Calculated properties

* amorphous Sb17Ge5Se55Te23: r2SCAN+rVV10 mean coordination number ⟨r⟩ 2.350, per-atom formation energy -0.055 eV/atom
* non-crystalline Sb38S62: r2SCAN+rVV10 mean coordination number ⟨r⟩ 2.395
* non-crystalline As14Sb25Se61: r2SCAN+rVV10 mean coordination number ⟨r⟩ 2.450
* non-crystalline Ga24Sb12Se64: r2SCAN+rVV10 mean coordination number ⟨r⟩ 2.930
* amorphous Sb22S53.8Se24.2: a learned potential (remark: the network and its density may be an artifact of the potential) average coordination 2.257
* non-crystalline Ge8Si6Sb21Se65: a learned potential average coordination 2.542
* non-crystalline Ge10Sb25Se51.4S13.7: a learned potential average coordination 2.525
* amorphous Sb24S28Te26Se22: r2SCAN+rVV10 mean coordination number ⟨r⟩ 2.320